Simulation summary

With PBEsol, we obtain for a chlorine dopant on a selenium site (Cl_Se) (site 1 of 2) in orthorhombic BeZnSe2 [Pna2_1] (substitution level 1/16) a substitutional energy of 1.62 eV. Calculations on monoclinic NiSb15Te12 [Cm] with r2SCAN yield a theoretical HOMO-LUMO energy gap ΔE_HL of 0.000 eV. Calculations on Mg substituting for Al in Sc2InAlN4 [Cmmm] (1 in 6) with SCAN+rVV10 yield a theoretical largest E_g near the Fermi energy of 1.357 eV and a theoretical HOMO-LUMO energy gap ΔE_HL of 0.000 eV. With v2-sregTM, we obtain for a neutral interstitial hydrogen atom (H_i) in rock-salt lanthanum antimonide [Fm-3m] (supercell size: 32 atoms) a N(E) within ~0.4 eV of E_F of 0.291 states/eV per atom. Calculations on the (11-20) face of rhombohedral dizirconium carbide (Zr2C) [R-3m] (film 6.6 angstroms in thickness) with MS0 (remark: doubtful: it includes the strain energy of another functional's geometry) yield a γ_surf of 2.50 J m⁻². With MS0, we obtain for L12 VPt3 a N(E) within ~0.4 eV of E_F of 1.034 states/eV per atom, a spin polarization near the Fermi level of 66.96 % and a largest single-site spin moment (m_max) of 1.647 μB. Experiment gives VPt3 (phase not stated) an ordered moment of 1 μB (for V, 1.7 K, atomically ordered). Calculations on a neutral Ga vacancy (site 3 of 3) in Sr2ZnGa4Al3 [P-4m2] (30-atom cell) with HISS yield a N(E) within ~0.4 eV of E_F of 0.219 states/eV per atom. Calculations on a neutral iridium antisite on the calcium site (Ir_Ca) (15-fold site) in monoclinic Ca3Ir2Si4 [C2/m] (supercell size: 27 atoms) with LDA yield a N(E) within ~0.4 eV of E_F of 0.398 states/eV per atom. With LDA, we obtain for the (100) surface of SrCrMn2F8 [Cmmm] (10.5 Å film) (remark: not the ground state) a work function Φ of 4.09 eV. With r2SCAN, we obtain for orthorhombic Hf2Au8Zn [Immm] a lattice constant a of 4.721 angstrom, a unit-cell parameter b of 6.597 angstrom, a cell parameter along the c axis of 12.73 angstrom, a ρ of 16.73 g/cm^3, an average distance from each atom to its closest neighbor of 2.702 angstrom and a shortest nearest-neighbor distance of 2.539 angstrom. With r²SCAN+rVV10, we obtain for tetragonal Y2Ni3InGe4 [P-4m2] a theoretical E_g of 0.00 eV. Calculations on monoclinic La3PS2 [C2/m] with PET-MAD-S 1.6 (machine-learned potential) yield a VRH shear modulus G of 43.76 GPa, a Young's modulus (Voigt–Reuss–Hill average) of 111.0 GPa, a frequency of the highest optical mode at Γ in the computed cell of 269.8 cm⁻¹, a Poisson's ratio ν_H in the Hill approximation of 0.268, a polycrystalline longitudinal elastic wave velocity v_l of 5.045 km/s and an isotropic aggregate V_S of 2.841 km/s. With WC, we obtain for tetragonal HfZrPtAu [P4mm] a N(E) within ~0.4 eV of E_F of 0.727 states/eV per atom. With r2SCAN, we obtain for rhombohedral UNi4Pt [R3m] a volume of 13.7 A^3/atom. Calculations on tetragonal CoPt2Pd2 [I4/mmm] with r2SCAN yield a magnetization M of 0.66 Bohr magnetons per atom. With HSEsol, we obtain for the (10-10) surface of Y6AlSb2 [P-62m] (7.1 Å film) a N(E) within ~0.2 eV of E_F of 0.733 states/eV per atom.